Computed values

crystal, space group, functional, total magnetic moment per atom [Bohr magnetons per atom]
ThNi4Hg, F-43m, DFT-r2SCAN, 0.0
intermetallic Nb₆Co₄Al₃, C2/m, DFT-r2SCAN, 0.0
nickel iron oxide (Ni₃Fe₃O₈), Imm2, r²SCAN+U, 0.4
nickel uranium sulfide (NiUS₃), Pnma, DFT-r2SCAN, 0.4